Simulation summary

Compound	Symmetry	Case	Functional	Remark	Result
RuCoNi3Ag3	P1	-	PBEsol	-	unit-cell parameter a 2.625 Å; unit-cell parameter b 4.840 Å; unit cell dimension c 8.918 Å; density 10.40 g/cm³; average distance from each atom to its closest neighbor 2.484 Å; mean Co–neighbor distance (12 nearest neighbors) 2.545 Å
Hf5S6Te4	P3m1	Se substituting for S (site 2 of 6), 1 in 18	r2SCAN+D3(BJ)	doubtful: the average over energy may be far from the value at the Fermi level itself, and can even change the other way	average DOS within approximately ±0.4 eV of the Fermi level 0.206 states/eV per atom
MgBe2P2	P-3m1	(10-11) surface, 14.0 Å film	SOGGA	-	E_vac − E_CBM 3.4 eV
Ba3IrO6	-	(010)-oriented slab, ≈12-Å-thick layer with the outermost O substituted by S, indices in the ordered crystal's lattice basis	r2SCAN	-	work function Φ 3.9 eV
Pb4CdTe2S3	Immm	-	r2SCAN	-	directionally averaged hole effective mass (harmonic mean) 0.171 m_e
Pt2Ni5	C2/m	(001) surface, 5.7 Å film	PBEsol	-	surface energy σ 2.6 J m-2
MoPtNi2	I4/mmm	neutral Ni vacancy, supercell size: 32 atoms, reference: pure elements	vdW-DF-cx	doubtful: it includes the strain energy of another functional's geometry	formation energy E_f 2.0 eV
Hg3S2Se	Cmc21	(010) surface, 7.3 Å film	r2SCAN	-	average distance from each atom to its closest neighbor 2.511 Å; slab thickness between the outermost nuclei 5.478 Å; shortest interatomic distance 2.438 Å
CaMnRuGe2	I-4m2	-	PBEsol	-	average DOS within approximately ±0.4 eV of the Fermi level 0.511 states/eV per atom; near-EF spin polarization -10.01 %; largest local spin magnetic moment μ_spin 2.704 μB
WMo	P4/nmm	(100) surface, 8.9 Å thick film	HSE12s	doubtful: it includes the strain energy of another functional's geometry	surface energy σ 3.6 J m-2
Ti2MnRh2AuAlGa	I212121	-	HSE06	-	ΔEf -0.6 eV/atom
Ga3AlP3As	Pmm2	-	PET-OMat-S+D3(BJ) (machine-learned potential)	-	ΔEf -0.4 eV/atom